Calculated properties

crystal & system & method & remark & result \\
\hline
clean (110) surface of NiAl & surface Ni atom (bonded to 6 Al and 4 Ni, and to Si of the adsorbate; 0.1 Å below the adsorbate-free surface's top heavy atom) beside reacted Si2Cl6 (split into Cl5Si2 (on Ni) and Cl (on Al and Ni)), coverage 1.08 per nm² & r2SCAN ΔSCF on r2SCAN+rVV10 geometries & its lab check passed, but had no case like this; other products may be lower & core-level Ni 2p3/2 binding energy (from the Fermi level, calibrated to one measured line) 853.54 eV; core-level Ni 2p3/2 binding-energy shift (relative to the substrate's own line) 0.66 eV; initial-state part of the Ni 2p3/2 shift (relative to the substrate's own line) 0.63 eV; final-state (screening) part of the Ni 2p3/2 shift (relative to the substrate's own line) 0.03 eV \\
pristine NiSi(010) in the Pnma setting with b as the smallest lattice parameter & surface Ni atom (bonded to H and 4 Si, and to Ge of the adsorbate; 0.3 Å above the adsorbate-free surface's top heavy atom) beside intact adsorbed GeH4, coverage 0.89 per nm² & RPBE ΔSCF on r2SCAN+rVV10 geometries & its lab check passed, but had no case like this; the thin slab distorts; the surface is metastable, as it has a lower form; partly dissociated, with a bond stretched by over 18%; its calibration, in a metal, may not carry over; at best metastable, as a reacted form is lower & core-level Ni 2p3/2 binding energy (from the Fermi level, calibrated to one measured line) 853.46 eV \\